Calculated properties

NbRhNi in Amm2, no. 38
functional: DFT-r2SCAN
enthalpy of formation: -0.4 eV/atom

ordered Fe$_2$CuAl$_{1.5}$Ga$_{1.5}$ in I4/mmm, no. 139
functional: DFT-PBEsol
enthalpy of formation: -0.2 eV/atom

HfRuGa in P-62m, no. 189
functional: SevenNet-l3i5 (machine-learned potential)
enthalpy of formation: -0.6 eV/atom

Ni$_3$MoAl$_2$B$_4$ in Cm, no. 8
functional: SevenNet-l3i5 (machine-learned potential)
remark: doubtful: it relaxed to a cell whose proportions differ from the given one's by over 8%
enthalpy of formation: -0.3 eV/atom

B$_5$PAs$_3$Sb in R3m, no. 160
functional: DFT (LDA)
remark: doubtful: it includes the strain energy of another functional's geometry
enthalpy of formation: 0.0 eV/atom

Co$_7$Ni in Fm-3m, no. 225
functional: DFT-r2SCAN
remark: doubtful: it includes the strain energy of another functional's geometry
enthalpy of formation: 0.0 eV/atom

Ga2S2Se in I41md
functional: DFT-PBEsol
enthalpy of formation: -0.6 eV/atom

CuBr$_2$ in C2/m, no. 12, 2D sheet, 1 ML
functional: rev-vdW-DF2
enthalpy of formation: -0.4 eV/atom